DFT results

| formula | case | theory | remark | result |
|---|---|---|---|---|
| one O2 molecule on freestanding O-doped porous monolayer h-BN (one N and the three adjacent atoms removed, O substituting for the 6 rim atoms) | at the equilibrium physisorption geometry | r2SCAN+rVV10 | - | d(COM–sheet mid-plane) 2.24 Å; in-plane distance from the molecule's centre of mass to the defect centre 0.39 Å; acute angle between the molecule's axis and the sheet's normal 61 degrees; charge carried by the molecule according to Bader partitioning -0.01 e; d_min(O_mol–B_sheet) 3.24 Å; shortest distance from the molecule's O to the sheet's O 3.11 Å |
| one CH4 molecule on free-standing single-layer graphene with one N-substituted nanopore (six C atoms of one ring removed, 6 edge C → N) | at the equilibrium physisorption geometry | r2SCAN+rVV10 | the molecule can also react with the sheet | d(COM–sheet mid-plane) 2.31 Å; in-plane distance from the molecule's centre of mass to the defect centre 0.02 Å; charge carried by the molecule according to Bader partitioning -0.01 e; d_min(H_mol–N_sheet) 3.07 Å; longest C-H bond length in the molecule 1.092 Å; maximum displacement d_max of any atom in the sheet 0.01 Å |